Calculated properties

[r²SCAN+rVV10] Cu2Al2Te3Se (space group C2), (210) surface: surface energy γ = 0.58 J/m^2
[r2SCAN] tetragonal CaZnF4 (112) (space group I4_1/a): surface energy γ = 0.62 J/m^2
[r²SCAN+rVV10] In3GaSb4 (space group P-43m), (331) surface: surface energy γ = 0.67 J/m^2
[r2SCAN] tetragonal Ca2CoGe2O7 (102) (space group P-42_1m): surface energy γ = 0.96 J/m^2